Cu2HgSiSeSTe2 in Cm | PBEsol | enthalpy of mixing ΔH_mix from the Fmm2 end members Cu2HgSiS2Te2 and Cu2HgSiSe2Te2 -1.652 meV per atom